Computed values

Compound, System, Method, Remark, Dispersion (1 s.d.) of zinc 2p core-level shifts among the 7 such sites occupied by zinc [eV]
"indium zinc oxide (amorphous, 2 In per 1 Zn)", nearest metal to an H on metal at an O vacancy holding one H (charge +1), r²SCAN ΔSCF, not checked against measurements; a learned potential made the glass; some sites include a lasting rearrangement of the glass, 0.26